Calculated properties

## ilmenite CdTiO3 (R-3)
Meep, on r2SCAN with the gap of HSE06 results
flat-lens zone efficiency at λ = 532 nm: 41.8 %

## CsGeTaS₅ (P1̄), gap: G0W0, wavelength: 532, pitch: 239, height: 266
Meep, on r2SCAN with the gap of G0W0@r2SCAN results
flat-lens zone efficiency at λ = 532 nm: 42.5 %

## BaAu2O4 (I41/a)
Meep, on r2SCAN with the gap of HSE06 results
flat-lens zone efficiency at λ = 532 nm: 53.1 %

## barium lanthanum copper telluride (BaLaCuTe₃) (Pnma), gap: HSE06, wavelength: 532, pitch: 239, height: 266
an index that was given by hand results
remark: with an index that was given by hand
flat-lens zone efficiency at λ = 532 nm: 21.5 %
optical constant n of the film at a wavelength of 532 nm: 3.22
extinction coefficient k of the film at 532 nm: 0.30

## Ba₂ZnTeO₆ (Fm3̄m)
Meep, on r2SCAN with the gap of HSE06 results
flat-lens zone efficiency at λ = 532 nm: 29.1 %

## chalcopyrite BeSiAs₂, gap: own, wavelength: 532, pitch: 239, height: 266
Meep, on r2SCAN+rVV10 results
flat-lens zone efficiency at λ = 532 nm: 78.1 %

## disodium tungstate (Fd3̄m)
Meep, on r2SCAN with the gap of HSE06 results
flat-lens zone efficiency at λ = 532 nm: 17.5 %

## barium zincate (P3₁21)
Meep, on r2SCAN with the gap of HSE06 results
flat-lens zone efficiency at λ = 532 nm: 23 %